First-principles data

rev-vdW-DF2 gives WOF4* + H* ⟶ WOF3* + HF* over the Si-terminated tetragonal-phase WSi2(112) slab precovered with 7.2 H atoms per nm² (A = 1.24 nm²) a W-F distance in the transition state (breaking bond) of 2.17 Å, a F-H distance in the transition state (forming bond) of 1.15 Å, a magnitude of the transition state's imaginary frequency (rigid slab) of 715 cm-1, a net Bader charge on the adsorbate in the transition state of -0.13 e and a zero-point correction to the forward barrier of -0.12 eV.